First-principles data

* monoclinic In3Ga2P4As (Cm), neutral arsenic-on-phosphorus antisite (site 4 of 4), 30-atom supercell, elemental reference states: PBEsol (remark: doubtful) defect formation energy -0.02 eV
* tetragonal ordered Sr0.5Ca0.5 (P4/mmm), neutral strontium vacancy, in the strontium-rich limit, using a cell of 32 atoms: PBEsol defect formation energy 1.15 eV
* MoO3-II (P21/m), neutral O vacancy (site 2 of 3), 32-atom cell, O-rich: r2SCAN+rVV10 defect formation energy 4.84 eV
* trigonal Si2CGe (P3m1), neutral interstitial lithium atom, 32-atom supercell, elemental reference states: PBE defect formation energy 0.84 eV
* monoclinic Ga2Al2AsSb3 (Pm), neutral gallium-on-antimony antisite (site 1 of 3), 32-atom supercell, elemental reference states: PET-OMat-S (machine-learned potential) defect formation energy 1.49 eV
* monoclinic InGa2Al2As5 (Cm), neutral arsenic vacancy (next to 1 Ga and 3 In), 30-atom supercell, elemental reference states: PBEsol (remark: doubtful) defect formation energy 1.63 eV
* Ru2RhNiAl4 (Pmm2), neutral Al vacancy (next to 6 Al, 2 Rh and 6 Ru), 32-atom cell, from the pure elements: PBEsol defect formation energy 4.47 eV
* α-TeO2, neutral oxygen vacancy, in the tellurium-rich limit, using a cell of 24 atoms: r2SCAN+D4 (remark: doubtful: it includes the strain energy of another functional's geometry) defect formation energy 1.16 eV
* orthorhombic Mg2PtO4 (Imma), neutral magnesium vacancy (4-fold site), 28-atom supercell, elemental reference states: vdW-DF (remark: doubtful: it includes the strain energy of another functional's geometry) defect formation energy 7.20 eV
* Ge3Si (R-3m), neutral Si vacancy, 32-atom cell, Ge-rich: SevenNet-l3i5 (machine-learned potential) defect formation energy 1.39 eV
* rhombohedral ordered AlP0.375As0.625 (R3m), neutral aluminum vacancy (site 8 of 8), 48-atom supercell, elemental reference states: LAK (remark: doubtful: it includes the strain energy of another functional's geometry) defect formation energy 4.49 eV
* Zr4CuHg (P4/mmm), neutral Cu vacancy, 24-atom cell, from the pure elements: PBEsol (remark: doubtful: it includes the strain energy of another functional's geometry) defect formation energy 1.32 eV
* ZrWN2 (P-6m2), neutral N vacancy (next to 3 W and 2 Zr), 32-atom cell, from the pure elements: r2SCAN (remark: doubtful: it includes the strain energy of another functional's geometry) defect formation energy 1.41 eV
* LiZn (P4/mmm), neutral Li vacancy, 32-atom cell, Zn-rich: PBE (remark: doubtful: it includes the strain energy of another functional's geometry) defect formation energy 0.57 eV
* hexagonal In2GaAlO6 (P-6m2), neutral aluminum-on-indium antisite, 30-atom supercell, elemental reference states: MACE-MPA-0+D3(BJ) (machine-learned potential) defect formation energy -2.85 eV
* trigonal NbGe2 (P3212), neutral germanium-on-niobium antisite, in the germanium-rich limit, using a cell of 27 atoms: PBEsol defect formation energy 2.15 eV
* monoclinic ordered Ta0.875Nb0.125C (C2/m), neutral carbon vacancy (site 1 of 4), 32-atom supercell, elemental reference states: PET-OMAD-S (machine-learned potential) defect formation energy 0.24 eV
* cubic LiRhAl2 (Fm-3m), neutral rhodium vacancy, 32-atom supercell, elemental reference states: PET-OMAD-S (machine-learned potential) defect formation energy 2.92 eV
* Lu2YN3 (Immm), neutral Y-on-Lu antisite, 30-atom cell, from the pure elements: r2SCAN (remark: doubtful: it includes the strain energy of another functional's geometry) defect formation energy 0.37 eV
* monoclinic In5Al2N7 (C2), neutral indium vacancy (site 1 of 3), 28-atom supercell, elemental reference states: PBEsol defect formation energy 6.03 eV
* trigonal GaAs (P3m1), neutral interstitial oxygen atom, in the gallium-rich limit, using a cell of 36 atoms: WC (remark: doubtful: it includes the strain energy of another functional's geometry) defect formation energy -0.63 eV
* cubic ordered Zr0.25Ti0.75N (Pm-3m), neutral zirconium vacancy, 32-atom supercell, elemental reference states: PBEsol defect formation energy 4.10 eV
* simple cubic Ge (Pm-3m), neutral O interstitial, 32-atom cell, from the pure elements: MACE-MPA-0 (machine-learned potential) defect formation energy 0.18 eV
* monoclinic Hf3ZrSe6Te2 (Pm), neutral selenium vacancy (site 5 of 6), 24-atom supercell, elemental reference states: PBE+D3(BJ) defect formation energy 3.87 eV